DFT results

| Formula | System | Theory | Remark | BE(O 1s) relative to the Fermi edge with single-line experimental calibration [eV] |
|---|---|---|---|---|
| bare Mo(110) | O atom (in C5H13O2Si; bonded to C and Si, and to 2 Mo of the surface) of reacted Si(nPr)(OMe)3 (split into C5H13O2Si (on Mo) and CH3O (on Mo)), coverage 0.65 per nm² | RPBE ΔSCF on r²SCAN+rVV10 geometries | its lab check passed, but had no case like this; other products may be lower | 532.78 |
| Ru(0001), with a quarter layer of O in hcp hollows (2×2) | surface O atom (bonded to 3 Ru, and to Hf of the adsorbate; 0.1 Å above the adsorbate-free surface's top heavy atom) beside intact adsorbed Hf(OMe)4, coverage 0.99 per nm² | r²SCAN ΔSCF on r²SCAN+rVV10 geometries | its lab check passed, but had no case like this | 530.45 |